{"formula": "stannite-type CFTSe", "xc": "DFT-PBE", "ρ [g/cm³]": 5.421, "average nearest-neighbor distance ⟨dNN⟩ [angstrom]": 2.455, "a-axis lattice constant [angstrom]": 5.778, "unit-cell edge length c [angstrom]": 11.33, "⟨dNN⟩ (Fe site, 4-fold coordination) [angstrom]": 2.420, "experiment": "density = 5.6 g/cm³ (tetragonal), a = 5.694 Å (tetragonal)"}